Calculations on a neutral niobium vacancy defect (site 3 of 3) in CNb10Si6 (No. 162) (34-atom supercell) with LDA yield a density of states N(E) averaged over approximately EF ± 0.4 eV of 0.484 states/eV per atom.
With LDA+SOC, we obtain for PtSe2 (No. 205) (remark: doubtful: it includes the strain energy of another functional's geometry) an E_f of -0.24 eV/atom.
With HSEsol, we obtain for C5Mo2Si2Ti (No. 160) a density of states N(E) averaged over approximately EF ± 0.4 eV of 0.303 states/eV per atom.
With mBEEF, we obtain for a neutral iodine vacancy defect in a sheet of CdI2 (36-atom supercell) an E_vac − EF of 3.88 eV.
Calculations on RhSi2Ti2 (No. 127) with HSE06 yield a density of states N(E) averaged over approximately EF ± 0.4 eV of 0.307 states/eV per atom.
With r²SCAN, we obtain for AgY4 (No. 87) a cell length a of 8.940 Å and a cell length c of 3.690 Å.
With PET-OMat-S (machine-learned potential), we obtain for Cs2P3 (No. 69) an E_f of -0.50 eV/atom.
Calculations on an atomically thin sheet of MnPtSe4 (No. 12) (layer count 1) with r2SCAN+rVV10 (remark: not the ground state) yield a net magnetic moment μ of 0.50 μB/atom.
With GGA-PBEsol, we obtain for the (101) surface plane of Fe5Pd4Pt (No. 123) (10.6 Å slab) a density of states N(E) averaged over approximately EF ± 0.2 eV of 0.793 states/eV per atom, an electron spin polarization in an energy window around EF of -58.90 % and a max. atomic spin moment ms of 3.061 μB.
With r²SCAN, we obtain for the (001) surface plane of Au2Ga4Sc3 (No. 12) (21.9 Å slab) an average distance from each atom to its closest neighbor of 2.659 Å, an extent of the slab's atomic coordinates along the surface normal of 20.32 Å and a shortest interatomic contact of 2.496 Å.
With r²SCAN, we obtain for a neutral hydrogen interstitial in As2NiSrV (No. 119) (25-atom supercell) a maximum displacement of a host atom from its unrelaxed position of 0.179 Å.
Calculations on a sulfur-on-chlorine substitution (site 3 of 3) in a sheet of Cl3INV (16.7% S doping) with HSE06 yield a theoretical occupied-unoccupied gap of 0.000 eV.